Simulation summary

CCSD(T)//PBE0-D3(BJ) predicts that the gas-phase reaction InF2Cl → InF2 + Cl (remark: not checked against measurements) has a BDE at 298 K of 348.2 kJ/mol. PBEsol + Landauer transport predicts that CsCl-type NiAl(110) / 12.1 Cl atoms nm⁻² / CsCl-type NiAl(110) (lower layer first, close-packed rows parallel) (remark: the same calculation in r2SCAN missed its lab check on sharp joins of pure metals; an idealized interface; a lower structure may exist) has a resistance-area product of 53.7 fΩ m², a mean electron reflectivity of 98.2 % and a G/A (Landauer) of 0.01830 ×10¹⁵ S/m².